Computed values

Within PET-OMAD-S (machine-learned potential), ordered Mg$_{0.5}$Cd$_{0.25}$Zn$_{0.25}$S (P3m1) (P3m1 order with 30% unlike pairs) is found to have an energy per atom referenced to the P3m1-ordered phase with 20% unlike pairs of 0.896 meV/atom.